Q: What does PBE give for Fe3Pd (Fm-3m)?
A: The largest local moment is 2.92 μ_B, the μ_0M_s is 1.96 T, the abs(P(EF)) is 68 % and the ferromagnetic stabilization energy relative to the lowest competing magnetic order is 130 meV per magnetic atom.

Task: estimate the the Bethe-Salpeter equation (on r2SCAN's bands, from G0W0's gap) result for Na2W2O7 (Cmce) (gap: G0W0).
Answer: calculated first bright exciton energy (based on the G0W0 gap) 4.64 eV